DFT results

compound; space group; functional; result
Li3Cd2AuO6; C2/m; r²SCAN shifted to the HSE06 gap; "n(589 nm) at 52° from c 2.31; principal refractive index at 589 nm (33° from a) 2.34; refractive index at 589 nm for light polarized along b 2.38"
triclinic Se2F; P1, No. 1; r²SCAN+rVV10 shifted to the HSE06 gap; "principal refractive index at 589 nm (40° from a) 3.23; n(589 nm) at 46° from c 3.14; principal refractive index at 589 nm (50° from a) 3.51"
LiCr2PaO8; I-4m2; r²SCAN shifted to the HSE06 gap; "index of refraction at 589 nm for light polarized perpendicular to the c-axis 2.41; RI at 589 nm (along c) 2.42"
PbHS; P21/c; r²SCAN shifted to the HSE06 gap with spin–orbit coupling; "refractive index at 589 nm normal to the bc plane 2.60; refractive index at 589 nm for light polarized along b 4.06; RI at 589 nm (along c) 4.13"